1. Bi₄Rh₆Sr (P6̄m2): r2SCAN meta-GGA electrons per atom (filled shells, Rh 4d) 8.5, band centre from the Fermi level (filled shells, Rh 4d) -2.28 eV, electrons per atom (filled shells, Bi 6s) 1.7, band centre from the Fermi level (filled shells, Bi 6s) -11.86 eV, electrons per atom (filled shells, Bi 6p) 3.2, band centre from the Fermi level (filled shells, Bi 6p) -4.03 eV